First-principles data

Compound & Space group & System & experimental value & Theory & Remark & Result \\
\hline
ordered Sc$_{0.875}$Ga$_{0.125}$N & #123 & - & - & HSE06 hybrid DFT & - & enthalpy of formation -1.83 eV/atom \\
L21 TiFe$_2$Ga & - & - & - & DFT (PBEsol) & - & net spin moment 0.22 μB/atom \\
Ga4AlN5 & R3m & - & - & DFT (PBEsol) & - & hole effective mass m$_h$* harmonically averaged over directions 0.455 m_0 \\
ordered In$_{0.5}$Ga$_{0.5}$Se$_{0.5}$Te$_{0.5}$ & #156 & - & - & DFT-LDA & - & elastic stiffness coefficient c$_{44}$ 9.57 GPa; Voigt-Reuss-Hill Poisson ratio ν$_{VRH}$ 0.271 \\
ZnPbP$_2$ & #122 & +1% biaxial strain in the (001) plane & - & HSE06 hybrid DFT & - & volume per atom 24.2 A^3/atom \\
anti-NiAs-type MoH & - & - & - & r2SCAN+SOC & - & computed band gap 0.00 eV \\
CoNiRu4 & P4/mmm & - & - & MACE-MPA-0 (machine-learned potential) & - & elastic stiffness coefficient c$_{44}$ 167.7 GPa; Voigt-Reuss-Hill Poisson ratio ν$_{VRH}$ 0.260; longitudinal sound speed in the polycrystalline material 6.322 km s⁻¹; transverse sound velocity v$_t$ of the polycrystalline aggregate 3.602 km s⁻¹; Debye temperature from elastic wave velocities 505.7 K \\
TiMoSi$_4$ & #12 & - & - & r2SCAN meta-GGA & - & mass density 5.177 g/cc; average nearest-neighbour interatomic distance 2.614 Å; unit cell dimension a 8.606 Å; b 3.168 Å; unit-cell parameter c 6.505 Å; lattice angle β of the conventional cell 112.1 deg \\
Zn2SnPbSb4 & I-4 & - & - & HSE06 hybrid DFT & - & computed band gap 0.00 eV \\
Sr$_4$Ga$_6$O$_{12}$Te & #217 & on the lattice of Sr4Al6O12Te & - & MACE-MPA-0 (machine-learned potential) & - & frequency of the lowest Γ-point optical mode (negative values denote imaginary frequencies) -54.67 1/cm \\
LaScS2 & R3m & - & - & rSCAN & - & volume per atom 21.6 A^3/atom \\
MnCr$_7$ & #139 & - & - & r2SCAN meta-GGA & doubtful & mass density 6.592 g/cc; average nearest-neighbour interatomic distance 2.574 Å; unit cell dimension a 4.209 Å; unit-cell parameter c 11.91 Å; mean distance between the manganese site and the 8 closest atoms 2.583 Å \\
diamond (C) & - & -1.2% uniaxial strain along [111] & unstrained C (diamond, Fd-3m): static permittivity 5.7 (CVD) & DFT-LDA & - & ε$_s$ 5.8 \\
CsRbLi2HfSe4 & P2 & - & - & vdW-DF2 & - & hole effective mass m$_h$* harmonically averaged over directions 1.091 m_0; energy of mixing ΔE$_{mix}$ (reference states: Cs$_2$Li$_2$HfSe$_4$ and Rb$_2$Li$_2$HfSe$_4$, both in space group C222) 2.016 meV per atom \\
ScTiV$_2$P$_2$ & #107 & - & - & AM05 & - & density of states within about 0.2 eV of the Fermi energy 0.400 states/eV per atom \\
La$_4$IrZn$_3$ & #123 & - & - & HSE06 hybrid DFT & - & bulk modulus K 59 GPa \\
Hf$_3$Co$_3$Ni$_3$In$_2$Ga & #44 & - & - & HSE06 hybrid DFT & doubtful: it includes the strain energy of another functional's geometry & enthalpy of formation -0.55 eV/atom \\
ZnInAlTe$_4$ & #82 & - & - & mTASK & - & hole effective mass m$_h$* harmonically averaged over directions 0.349 m_0 \\
Cd4Hg2SSe5 & P3m1 & - & - & HSE06 hybrid DFT & - & computed band gap 0.80 eV \\
Lu$_3$InS$_6$ & #146 & on the lattice of Y3InS6 & - & WC & - & computed direct gap E$_g$,dir 2.002 eV \\
AlB2-type CrB$_2$ & #191 & +2.25% biaxial strain in the (11-20) plane, other dimensions held & - & MACE-MPA-0 (machine-learned potential) & without LO-TO splitting & highest Γ-point phonon frequency 881 1/cm \\
In3GaSe3S & Cm & - & - & r2SCAN+D3(BJ) & - & unit cell dimension a 16.73 Å; b 3.911 Å; unit-cell parameter c 6.788 Å; mass density 5.152 g/cc; average nearest-neighbour interatomic distance 2.528 Å; lattice angle β of the conventional cell 97.32 deg \\
LiScRhSb & #216 & - & - & optB88-vdW & - & frequency of the lowest Γ-point optical mode (negative values denote imaginary frequencies) 153.4 1/cm \\
ordered Sn$_{0.25}$Ge$_{0.5}$Si$_{0.25}$Se$_2$ & #81 & - & - & DFT (PBEsol) & - & hole effective mass m$_h$* harmonically averaged over directions 0.425 m_0; isotropic shear modulus μ (Hill approximation) 10.85 GPa; Young's modulus (Voigt–Reuss–Hill average) 27.05 GPa; elastic stiffness coefficient c$_{11}$ 33.01 GPa; elastic stiffness coefficient c$_{12}$ -0.07 GPa \\